DFT results

Compound, Space group, Case, Functional, Remark, Vacuum work function [eV]
Pt3V, Pm-3m, "(311) surface plane, d_slab = 3.5 Å", DFT (PBEsol), -, 5.07
Sc2ZrIn, -, "(100) film, about 13 Å thick ({110} on the underlying tetragonal axes)", HSE06 hybrid DFT, -, 3.52
La3Si2C2, I4/mmm, "(100) surface plane, d_slab = 7.6 Å", DFT-LDA, -, 3.14
Zr4NS, -, "slab cut parallel to the (110) plane, thickness ≈ 8 Å, indexed as {100} in the underlying tetragonal cell, Te substituted for the outermost S", vdW-DF-cx, -, 3.00
SnNiSb, R-3m, "(0001) surface plane, d_slab = 7.0 Å", rMS-RPBEl, -, 4.22
Ni3Sn-type Pt3U, -, "(0001) surface plane, d_slab = 7.4 Å", HSE06 hybrid DFT, doubtful, 4.49
Pt3Sb2, Ibam, "(110) surface plane, d_slab = 22.3 Å", r2SCAN meta-GGA, -, 4.59
orthorhombic TiLaO3, -, "(100) surface plane, d_slab = 5.6 Å", DFT (PBEsol), -, 2.64
CrSb3S8, R-3m, "2D slab, 2 layers thick", HSE06 hybrid DFT, -, 5.52
ZrCo6Si6, P6/mmm, "(10-11) surface, 7.3 Å film", r2SCAN meta-GGA, -, 5.02
BiCuAuIn, P3m1, "(11-20) surface plane, d_slab = 4.3 Å", r2SCAN meta-GGA, -, 4.52
Mo5Ag, C2/m, "(110) surface, 7.7 Å film", DFT (PBEsol), -, 4.07
GaTi2N, R3m, "(11-20) surface plane, d_slab = 8.9 Å", HISS, -, 3.23
WNbTe4, Cm, "2D slab, 1-layer-thick film", r2SCAN+rVV10, -, 5.12
NiCoLaAs2, I-4m2, "(100) surface plane, d_slab = 8.1 Å", HSE06 hybrid DFT, doubtful, 4.10
In5AgSb, I4mm, "(100) surface plane, d_slab = 4.9 Å", DFT (PBEsol), doubtful: the cell's symmetry or starting geometry may have kept it from a lower structure, 4.09
Zn3Ti, P63/mmc, "(0001) surface plane, d_slab = 4.3 Å", HSE06 hybrid DFT, -, 4.45
TiMoC, -, "(11-20) film, about 8 Å thick", MS-PBEl, -, 3.18
LuVO4, -, "(001) film, about 8 Å thick (on the ordered crystal's own axes), with Se for the outermost O", HSE06 hybrid DFT, doubtful, 4.92
Pd2Ni2AgIn5, P3m1, "(11-20) surface, 8.8 Å film", r2SCAN meta-GGA, -, 4.48
PdPtTe2Se2, P21/c, "(010) surface plane, d_slab = 13.0 Å", r2SCAN meta-GGA, -, 4.96
Sn4Zn2Sr3, C2/m, "(110) surface plane, d_slab = 8.7 Å", DFT (PBEsol), -, 3.24
VTa2C2, R-3m, "(11-20) surface plane, d_slab = 9.2 Å", DFT (PBEsol), -, 3.72
PbFCl-type CeOCl, -, "(100) surface plane, d_slab = 4.0 Å", PBEsol+SOC, -, 3.23
NiLaSi2, -, "slab cut parallel to the (11-20) plane, roughly 8 angstroms thick, using the ordered phase's crystallographic axes, outermost lanthanum atoms replaced by yttrium", DFT (PBEsol), -, 4.18
Sr3PdP4, Immm, "(010) surface, 13.6 Å film", r2SCAN+SOC, -, 3.29
NiBa2Ge, R3m, "(11-20) surface plane, d_slab = 4.3 Å", mTASK, doubtful, 1.56
Fe3Zr2Si, P63/mmc, "(10-10) surface plane, d_slab = 12.8 Å", r2SCAN+rVV10, -, 3.97
TiScSi, P4/nmm, "(001) surface plane, d_slab = 14.3 Å", WC, -, 3.16
WTaN2, Cmc21, "(110) surface plane, d_slab = 12.2 Å", DFT-LDA, -, 3.77
Al3Cu4Ag, P3m1, "(11-20) surface plane, d_slab = 6.8 Å", BEEF-vdW, -, 4.52
ZnAu3Y4, P4/mmm, "(110) surface plane, d_slab = 5.0 Å", HSE12s, -, 3.41